Q: What does PBE give for ZnHgSe$_2$ [R3m, No. 160]?
A: The length of lattice vector a is 4.228 angstrom, the c-axis length is 20.90 angstrom, the D$_{calc}$ is 6.526 g/cm³, the mean nearest-neighbour distance is 2.540 angstrom and the smallest interatomic separation is 2.470 angstrom.